Calculated properties

We ran r²SCAN on an O atom (bonded to 3 In and 1 Zn at 2.06 to 2.29 Å) in InGaZnO4 (amorphous, quench rate = 3 K/ps) (melt-quench model no. 8, without defects) (remark: such values missed their lab check; a learned potential made the glass) and found that its oxygen-17 quadrupolar coupling C_Q is 4.91 MHz and its electric-field-gradient (EFG) asymmetry η is 0.48.